Compound  Symmetry  Functional  Remark  Result
Ag1 Ba1 S3 Y1  Cmcm, No. 63  PBEsol  -  energy of formation -1.71 eV/atom
Cs2ThCl4I2  C2/m  r2SCAN  -  mean electronic relative permittivity 2.938; long-wavelength refractive index (mean over directions) 1.714
Al1 Fe3  Fm-3m, No. 225  LDA  without LO-TO splitting  top optical phonon 376 cm-1
Hf2 O1 S5 Zn2  P1, No. 1  PBEsol  -  volume 18.9 Å³/atom